| crystal | space group | case | functional | remark | result |
|---|---|---|---|---|---|
| amorphous indium-gallium oxide (2:1 In:Ga) | - | O atom (of a hydroxyl; neighbours Ga at 1.90 Å (which has 5 O), In at 2.08 Å (5 O); H at 0.987 Å; 0.99 Å from the defect) at interstitial H (charge +1; as a hydroxyl; nearest metals Ga at 2.5 Å, In at 2.7 Å, In at 2.8 Å, Ga at 3.1 Å and In at 3.1 Å) | HSE06 on r²SCAN geometries | such values missed their lab check; a learned potential made the glass; includes a lasting rearrangement of the glass | ¹⁷O quadrupole coupling C_Q (eQV_zz/h) 7.38 MHz; quadrupolar asymmetry parameter ηQ 0.63 |
| bare bixbyite In2O3(111) | - | ligand transfer O* + NbF5 → O-NbF4* + F*, which hands F to a top In atom (originally bonded to 5 O), 1.78 nm² cell | HSE06-D3(BJ)//r²SCAN+rVV10 | not checked against measurements; a halogen has also taken the site of a surface O | reaction energy relative to the separated reactants, at the most favorable site found -2.14 eV |
| amorphous In-Ga-Zn oxide (In:Ga:Zn = 3:1:1) | - | In atom (bonded to 5 O; 2.86 Å from the defect) at interstitial H (charge +1; as a hydroxyl; nearest metals Zn at 2.2 Å, In at 2.4 Å, In at 2.6 Å, Ga at 2.6 Å and In at 2.9 Å) | LAK on r²SCAN geometries | such values missed their lab check, which had only other elements; a learned potential made the glass | ¹¹⁵In C_Q 154 MHz |
| aqueous conversion of Pt(OH)₄(H₂O)₂, HSO₄⁻ and H⁺ into Pt(SO₄)(OH)₂(H₂O)₃ plus H₂O | - | ligand, in any protonation state: sulfate | PBE0-D3(BJ)/SMD//B3LYP-D4 with 12 explicit outer waters | not checked against measurements, and ωB97M-V/SMD's mean absolute error on binding constants is 2.5 log units | log10 equilibrium constant (25 °C) 4.4 |
| amorphous InGaZnO4 (cooled at 270 K/ps) | - | O atom (neighbours Zn at 1.98 Å (which has 6 O), Zn at 2.00 Å (4 O), In at 2.17 Å (5 O), In at 2.18 Å (6 O)), defect-free, quenched sample 7, 1 eV broadening, energy scale calibrated to ZnO's measured peak | LAK with a full core hole on r²SCAN geometries | not checked against measurements; a learned potential made the glass | O K-edge XANES peak height (absolute cross section, peak 1 of 2) 1.10 Mb; O K-edge absorption cross section at the 2nd of 2 peaks 0.37 Mb |
| N replacing O, plus added H, near the interface of an amorphous Al₂O₃ layer on amorphous In₃GaZn₂O₈ | - | at a depth of 2.4 Å in amorphous In₃GaZn₂O₈ from interface 1 | HISS | one site in one model; a metastable level in HSE06; the passivant doesn't stay bonded at the defect; includes a wider rearrangement of the stack; its depth differs with its charge; the same calculation in HSE06 missed its lab check | thermodynamic transition level ε(+4/+3) relative to the valence band maximum of amorphous In₃GaZn₂O₈ 1.81 eV |
| amorphous In-Ga-Zn oxide (In:Ga:Zn = 1:3:6) | - | O atom (bonded to 1 In, 1 Ga and 1 Zn; 3.48 Å from the defect) at an O vacancy (charge 0; the missing O was bonded to 1 In, 1 Ga and 2 Zn; nearest metals Zn at 1.6 Å, Zn at 1.7 Å, In at 2.2 Å, Ga at 2.4 Å and Zn at 2.8 Å) | HSE06 on r²SCAN geometries | such values missed their lab check; a learned potential made the glass | ¹⁷O quadrupole coupling C_Q (eQV_zz/h) 3.45 MHz |
| hydroxylated m-HfO₂(1̄11) slab, 2.3 OH nm⁻² terminal and 2.3 OH nm⁻² bridging | - | one impact of a neutral 25 eV Ar atom, incident along the normal, aimed at a point 0.1 Å from the highest Hf atom, on a line that passes 1.78 Å from O 0.7 Å below the top and 0.10 Å from Hf 1.7 Å below the top, slab at 0 K, at the moment of the greatest force on the projectile | r2SCAN | not checked against measurements; one trajectory, not a mean | potential energy with respect to the substrate at rest and the projectile at infinite separation 20.35 eV |
| amorphous In-Ga-Zn-O (In:Ga:Zn = 4:2:3) | - | In atom (bonded to 5 O; to 6 O without the defect; 2.67 Å from the defect) at an O vacancy (charge +2; the missing O was bonded to 2 In, 1 Ga and 1 Zn; nearest metals In at 2.1 Å, Zn at 2.3 Å, Ga at 2.5 Å, In at 2.7 Å and In at 3.4 Å) | r2SCAN | not checked against measurements; a learned potential made the glass; without the cell's charged background, about 0.2 eV higher per unit of positive charge; with the core hole its sign may differ | initial-state indium 1s core-electron binding energy minus its mean value in the film without defects -0.01 eV; initial-state In 1s core-level binding energy shift relative to the same atom in the defect-free structure 0.06 eV |
| reaction Ir(C2H4)2(acac)(g) + N2H4(g) → Ir(s) + 5/2 C2H4(g) + 2 HCN(g) + 2 CO(g) + 7/2 H2(g) | - | acac: acetylacetonate | r²SCAN+rVV10//rev-vdW-DF2 | this method missed its lab check, putting depositions too far uphill | electronic reaction energy ΔEr 6.18 eV; Gibbs free energy of reaction at 200 °C and 1 bar partial pressure of each gas -0.58 eV; Gibbs free energy of reaction at 300 °C and 1 bar partial pressure of each gas -1.74 eV; Gibbs free energy of reaction at 400 °C and 1 bar partial pressure of each gas -2.90 eV |
| gaseous Me-amd | - | name: the neutral radical of the N,N'-dimethylacetamidinato ligand | G0W0@ωB97X-D3(BJ)//ωB97X-D3(BJ) | not checked against measurements | negative of the energy of occupied level 7 relative to vacuum, counted from the highest, degenerate levels grouped 13.4 eV; negative of the energy of occupied level 8 relative to vacuum, counted from the highest, degenerate levels grouped 14.2 eV; negative of the energy of occupied level 9 relative to vacuum, counted from the highest, degenerate levels grouped 14.4 eV; negative of the energy of occupied level 10 relative to vacuum, counted from the highest, degenerate levels grouped 14.4 eV; negative of the energy of occupied level 11 relative to vacuum, counted from the highest, degenerate levels grouped 15.0 eV; negative of the energy of occupied level 12 relative to vacuum, counted from the highest, degenerate levels grouped 15.6 eV |
| Cu | Fm-3m | randomly placed Zn atoms on Cu sites, 5.8 per 100 lattice sites | r²SCAN on PBEsol geometries | - | DOS at EF 0.28 states/(eV atom) |
| O-deficient site (V_O) with added N close to the a-Al₂O₃/a-InGa₃Zn₂O₈ interface | - | at a depth of 1.2 Å in amorphous Al₂O₃ from interface 1 | HSE06 | one site in one model; a nearby site is lower; a lower state of another sort isn't counted; includes a wider rearrangement of the stack; a lower structure may be missing; the passivant doesn't stay bonded at the defect; not checked against measurements | energy required to remove the N atom to a free atom, with the Fermi level at the VBM of amorphous InGa₃Zn₂O₈ 6.49 eV |
| initially unpassivated silver (111) surface with bromine adsorbed to an areal density of 6.9 atoms/nm² | - | 0.86 nm² slab cell | r²SCAN+rVV10 | a rebuilt layer, which a real surface needn't reach; from a provisional projection | ICOHP(Br-Ag), mean for added Br bonded to 3 Ag -0.91 eV; mean ICOBI per Br–Ag bond, added Br with 3 Ag neighbours 0.16 |
| orthorhombic PZO | - | Ruᵢ center | HSE06 | - | nearest-neighbor Ru-O distance (charge state +5) 1.88 angstrom; nearest-neighbor Ru-O distance (charge state +4) 1.88 angstrom; nearest-neighbor Ru-O distance (charge state +3) 2.01 angstrom; nearest-neighbor Ru-O distance (charge state +2) 2.12 angstrom; nearest-neighbor Ru-O distance (charge state +1) 2.14 angstrom; nearest-neighbor Ru-O distance (charge state 0) 2.14 angstrom |
| Mn on the Si site at the (131) twin boundary in C54 TiSi₂ | - | substituted atom: Si, distance to boundary plane: 1.4 Å, area per solute: 0.73 nm², axis convention: a < b < c | r2SCAN | not checked against measurements | E_seg relative to a substitutional site in bulk TiSi₂ (negative if bound) -0.51 eV |
| reaction H₂O₂* + Cl* → OOH* + HCl* on Rh(111) precovered with 6.0 Cl per nm² | - | slab cell with a surface area of 1.01 nm² | optB88-vdW//rev-vdW-DF2 | the same calculation in rev-vdW-DF2 missed its lab check on clean surfaces' barriers; an adsorbed state may be short-lived; only an estimate, as no saddle converged; the top lies below the separated reactants or products | Ea relative to separately adsorbed reactants 0.88 eV; reverse barrier referenced to the products adsorbed separately -0.06 eV |
| amorphous In-Ga-Zn-O (In:Ga:Zn = 1:4:1) | - | O atom (bonded to 1 In, 2 Ga and 1 Zn; 2.59 Å from the defect) at an O vacancy (charge 0; the missing O was bonded to 1 In, 2 Ga and 1 Zn; nearest metals Ga at 1.5 Å, Zn at 1.7 Å, Ga at 2.3 Å, In at 2.3 Å and Ga at 3.5 Å) | r2SCAN | not checked against measurements; a learned potential made the glass; with the core hole its sign may differ | initial-state oxygen 1s core-electron binding energy minus its mean value in the film without defects 0.48 eV; initial-state O 1s core-level binding energy shift relative to the same atom in the defect-free structure 0.00 eV |
| Ge/Ce co-substituted Pca2₁ ZrO₂ (Ge on 3.12% of cation sites, Ce on 3.12% of cation sites) | - | fully relaxed, one Zr₃₀GeCeO₆₄ SQS, lowest unconstrained polarization switching pathway found for 32 f.u. | HSE06 on r²SCAN+rVV10 geometries | - | calculated band gap (at the transition state) 4.13 eV |
| free monolayer of h-BN | - | one impact of a neutral 25 eV F atom, incident along the normal, on a line that passes 0.71 Å from B at the top and 0.73 Å from N at the top, slab at 0 K | RPBE on r²SCAN geometries | not checked against measurements; one trajectory, not a mean | net energy change after the F impact: relaxed slab with the F plus whatever left it at rest, minus pristine slab plus free F -1.64 eV |
| homogeneous gas reaction in which Ti(CH₃)₃Cl and Al(CH₃)₃ swap ligands to yield Ti(CH₃)₄ and Al(CH₃)₂Cl | - | - | ωB97M-V//ωB97X-D3(BJ) | not checked against measurements | ΔH of reaction at 298 K 29.8 kJ/mol; ΔG_rxn (100 °C, 1 bar) 30.9 kJ/mol; ΔG_rxn (200 °C, 1 bar) 31.1 kJ/mol; ΔG_rxn (300 °C, 1 bar) 31.2 kJ/mol; ΔG_rxn (400 °C, 1 bar) 31.3 kJ/mol |
| titanium monocarbide | Fm3̄m, #225 | one O atom captured by the C monovacancy | RPBE on rescaled r²SCAN geometries | not checked against measurements | log₁₀ cv for 50% O trapping at 100 °C (cv in vacancies per host atom) -47.5; log₁₀ cv for 50% O trapping at 400 °C (cv in vacancies per host atom) -26.1; log₁₀ cv for 50% O trapping at 800 °C (cv in vacancies per host atom) -16.2 |
| ordered Hf₀.₅Zr₀.₅O₂ | Pc, #7 | nearest-neighbor F_O–Ti_Hf pair, ordered alloy, lowest-energy configuration for each charge state | HSE06 | not checked against measurements | relaxation volume of the defect with charge 0 -1.0 Å3 |
| (111) face of silicon in which each topmost atom carries one CH₃ | - | surface Si atom (bonded to 3 Si, and to F of the adsorbate; 2.0 Å below the adsorbate-free surface's top heavy atom) beside reacted F2 (split into CH3F (with CH3 from the slab, with no bond to the surface) and F (on Si)), coverage 0.87 × 10¹⁴ cm⁻² | r²SCAN ΔSCF on r²SCAN+rVV10 geometries | other products may be lower | Si 2p3/2 core ionization energy (relative to the vacuum level of the surface with no adsorbate, calibrated using one experimental peak) 104.21 eV; Si 2p3/2 chemical shift referenced to the substrate's own Si 2p3/2 line 1.16 eV; initial-state component of the Si 2p3/2 binding energy shift with respect to the substrate line 0.80 eV; final-state term of ΔEB(Si 2p3/2) relative to the substrate peak 0.36 eV |